Calculated properties

ωB97M-V/SMD//B3LYP-D4 predicts that the transition state in the aqueous cleavage of the Si-Si bond of Si(SiH3)F2-SiH3 (a cluster model of silicon) by acid hydrolysis with H3O⁺ (3 further explicit waters, etchant at 1 mol/L, direct path with no adduct; at this point: Si-O forms, Si-Si breaks and H transfer) has a Si-Si Wiberg bond order (bond to the leaving group) of 0.14, an IAO atomic charge at the Si centre of 1.59 e, a leaving Si atom charge (IAO) of -0.21 e and a bond order (Wiberg) of the nascent Si–O bond of 0.69.
ωB97M-V/SMD//B3LYP-D4 predicts that the second transition state in the aqueous oxidation of the Si-Si bond of SiH2(OH)-Si(GeH3)3 (a cluster model of SiGe) by H2O2 (3 further explicit waters, etchant at 1 mol/L, multistep oxidation; at this point: 2 H transfers) has a Si-Si Wiberg bond order (bond to the leaving group) of 0.88, an IAO atomic charge at the Si centre of 0.92 e and a leaving Si atom charge (IAO) of -0.11 e.
ωB97M-V/SMD//B3LYP-D4 predicts that the intermediate in the aqueous oxidation of the Si-Si bond of Si(OSiH3)3-SiH3 (a cluster model of silicon under its native oxide) by peracetic acid (3 further explicit waters, etchant at 1 mol/L, multistep oxidation; at this point: adduct) has a Si-Si Wiberg bond order (bond to the leaving group) of 0.84, an IAO atomic charge at the Si centre of 1.50 e and a leaving Si atom charge (IAO) of 0.30 e.
ωB97M-V/SMD//B3LYP-D4 gives the first transition state in the aqueous cleavage of the Si-Si bond of SiH2(OH)-SiH(SiH3)2 (a cluster model of silicon) by F⁻ (3 further explicit waters, etchant at 1 mol/L, associative path; at this point: Si-F forms) a Si-Si Wiberg bond order (bond to the leaving group) of 0.92, an IAO atomic charge at the Si centre of 0.93 e, a leaving Si atom charge (IAO) of -0.04 e and a bond order (Wiberg) of the nascent Si–F bond of 0.19.
ωB97M-V/SMD//B3LYP-D4 predicts that the intermediate in the aqueous cleavage of the Si-Si bond of SiH(SiH3)2-SiH3 (a cluster model of silicon) by HF with acetic acid (3 further explicit waters, etchant at 1 mol/L, its parts already together, associative path; at this point: adduct) has a Si-Si Wiberg bond order (bond to the leaving group) of 0.81, an IAO atomic charge at the Si centre of 0.32 e, a leaving Si atom charge (IAO) of 0.19 e and a WBI of the newly formed Si–F bond of 0.24.
ωB97M-V/SMD//B3LYP-D4 gives the second transition state in the aqueous cleavage of the Si-Si bond of Si(SiH3)2(OH)-SiH3 (a cluster model of silicon) by HF2⁻ with NH4⁺ (3 further explicit waters, etchant at 1 mol/L, its parts already together, associative path; at this point: Si-Si breaks and H transfer) a Si-Si Wiberg bond order (bond to the leaving group) of 0.07, an IAO atomic charge at the Si centre of 1.10 e and a leaving Si atom charge (IAO) of -0.24 e.
ωB97M-V/SMD//B3LYP-D4 gives the second transition state in the aqueous oxidation of the Si-Si bond of SiF2-Si on an edge of a ten-atom cage cut from silicon and capped with H, as on a (100) face (a cluster model of silicon) by peracetic acid (3 further explicit waters, etchant at 1 mol/L, multistep oxidation; at this point: Si-O forms, Si-Si breaks, O-O breaks and H transfer) a Si-Si Wiberg bond order (bond to the leaving group) of 0.72, an IAO atomic charge at the Si centre of 1.29 e and a leaving Si atom charge (IAO) of -0.01 e.
ωB97M-V/SMD//B3LYP-D4 predicts that the second intermediate in the aqueous cleavage of the Si-Si bond of Si(SiH3)F2-SiH3 (a cluster model of silicon) by F⁻ (3 further explicit waters, etchant at 1 mol/L, associative path; at this point: with the bond broken and a new group on the center) has a Si-Si Wiberg bond order (bond to the leaving group) of 0.05, an IAO atomic charge at the Si centre of 1.64 e and a leaving Si atom charge (IAO) of -0.29 e.
ωB97M-V/SMD//B3LYP-D4 gives the first transition state in the aqueous oxidation of the Si-Si bond of SiH2(OH)-SiF3 (a cluster model of silicon) by H2O2 (3 further explicit waters, etchant at 1 mol/L, multistep oxidation; at this point: Si-O forms and H transfer) a Si-Si Wiberg bond order (bond to the leaving group) of 0.88, an IAO atomic charge at the Si centre of 0.74 e and a leaving Si atom charge (IAO) of 1.63 e.
ωB97M-V/SMD//B3LYP-D4 predicts that the first intermediate in the aqueous cleavage of the Si-Si bond of Si(OH)3-SiH3 (a cluster model of silicon) by water (1 further explicit water, in pure water, associative path; at this point: adduct) has a Si-Si Wiberg bond order (bond to the leaving group) of 0.83, an IAO atomic charge at the Si centre of 1.56 e and a leaving Si atom charge (IAO) of 0.19 e.
ωB97M-V/SMD//B3LYP-D4 predicts that the second transition state in the aqueous oxidation of the Si-Si bond of SiH(OH)-SiH2 in the ring SiH(OH)(SiH2)4 (a cluster model of amorphous silicon) by H2O2 (3 further explicit waters, etchant at 1 mol/L, multistep oxidation; at this point: Si-O forms, Si-Si breaks, O-O breaks and H transfer) has a Si-Si Wiberg bond order (bond to the leaving group) of 0.68, an IAO atomic charge at the Si centre of 0.85 e and a leaving Si atom charge (IAO) of 0.16 e.
ωB97M-V/SMD//B3LYP-D4 gives the solute SiH2(OH)-Si(GeH3)3 in liquid H2O (before any attack on the bond shown by the dash) a Si-Si Wiberg bond order (bond to the leaving group) of 0.95, an IAO atomic charge at the Si centre of 0.90 e, a leaving Si atom charge (IAO) of -0.11 e, a HOMO energy level (E_HOMO) of -9.312 eV and a lowest unoccupied molecular orbital (LUMO) energy (state may be diffuse) of 0.725 eV.
ωB97M-V/SMD//B3LYP-D4 predicts that the second transition state in the aqueous oxidation of the Si-Si bond of Si(OSiH3)3-SiH3 (a cluster model of silicon under its native oxide) by peracetic acid (3 further explicit waters, etchant at 1 mol/L, multistep oxidation; at this point: Si-O forms, Si-Si breaks, O-O breaks and 2 H transfers) has a Si-Si Wiberg bond order (bond to the leaving group) of 0.71, an IAO atomic charge at the Si centre of 1.56 e and a leaving Si atom charge (IAO) of 0.32 e.
ωB97M-V/SMD//B3LYP-D4 gives the first transition state in the aqueous cleavage of the Si-Si bond of SiH3-SiH3 (a cluster model of silicon) by water (helped by NH3) (3 further explicit waters, etchant at 1 mol/L, associative path; at this point: Si-O forms and H transfer) a Si-Si Wiberg bond order (bond to the leaving group) of 0.99, an IAO atomic charge at the Si centre of 0.46 e, a leaving Si atom charge (IAO) of 0.36 e and a bond order (Wiberg) of the nascent Si–O bond of 0.21.
ωB97M-V/SMD//B3LYP-D4 gives the second intermediate in the aqueous cleavage of the Si-Si bond of Si(OH)-Si at a corner of a ten-atom cage cut from silicon and capped with H, as on a (111) face (a cluster model of silicon) by HF2⁻ (3 further explicit waters, etchant at 1 mol/L, associative path; at this point: with the bond broken and a new group on the center) a Si-Si Wiberg bond order (bond to the leaving group) of 0.38, an IAO atomic charge at the Si centre of 0.99 e, a leaving Si atom charge (IAO) of -0.18 e and a WBI of the newly formed Si–F bond of 0.47.
ωB97M-V/SMD//B3LYP-D4 gives the intermediate in the aqueous oxidation of the Si-Si bond of Si(SiH3)2(OH)-SiH3 (a cluster model of silicon) by HO2⁻ (1 further explicit water, etchant at 1 mol/L, multistep oxidation; at this point: adduct) a Si-Si Wiberg bond order (bond to the leaving group) of 0.94, an IAO atomic charge at the Si centre of 0.60 e and a leaving Si atom charge (IAO) of 0.35 e.